DFT results

According to r2SCAN+rVV10, MgGa$_{2}$Hf$_{2}$Se$_{8}$ in P-3m1 (element: Se) has an energy to create one selenium vacancy on a crystal facet of 4.00 eV.